DFT results

Within PBE, HoMn4Co5Ga4 (I4/mcm) is found to have a lattice parameter a of 8.109 Å and a c of 11.69 Å.
Within rev-vdW-DF2, SbGe2BiSe5 (P3m1) is found to have an E_form of -0.26 eV/atom.
Within r2SCAN, Sb3B5N8 (P3m1) is found to have a N(E) within ~0.4 eV of EF of 0.088 states/eV per atom.
Within r2SCAN, a 2D sheet of ReMoSe4 (-1.5% biaxial strain in its plane) is found to have a N(E) within ~0.2 eV of EF of 0.372 states/eV per atom.
Hg3SSeTe (P3m1, No. 156) was studied in PBE (remark: without LO-TO splitting), where its maximum zone-center phonon frequency (no LO-TO splitting) equals 227 cm^-1.
Mn3Co2Ni (P4/mmm) (+0.8% biaxial strain in the (001) plane) was studied in PBE, where its N(E) within ~0.2 eV of EF equals 0.786 states/eV per atom, its DOS spin polarization near EF equals 60.99 %, its maximum site-projected spin moment equals 3.283 Bohr magnetons, its energy relative to the unstrained structure equals 1.235 meV/atom and its mean biaxial stress (tension positive) equals 2.174 GPa.
Ga7Mn5Sm (Imm2, No. 44) was studied in PBE, where its atomic volume equals 15.2 Å³ per atom.
Within PBE, Cu3InO2 (Pmma, No. 51) is found to have an incompressibility of 62 GPa.
Hg6SeTe5 (P3m1, No. 156) was studied in PBEsol, where its D_calc equals 7.911 g/cc, its average nearest-neighbor distance ⟨dNN⟩ equals 2.779 Å, its lattice parameter a equals 4.565 Å and its avg. NN distance at the Hg site (4 neighbors) equals 2.795 Å.
Within PBEsol, Ge3Si3N8 (P-6, No. 174) (+2.4% biaxial strain in the (0001) plane) is found to have a perpendicular strain ε⊥ along the (0001) normal of -0.918 %.
Mo2WNbS8 (P3m1, No. 156) was studied in LDA (VWN) (remark: doubtful), where its N(E) within ~0.4 eV of EF equals 0.188 states/eV per atom.
indium suboxide (Pn-3m, No. 224) was studied in PBEsol, where its N(E) within ~0.2 eV of EF equals 0.526 states/eV per atom, its C11 equals 74.04 GPa, its C12 equals 48.48 GPa and its C44 equals -11.79 GPa.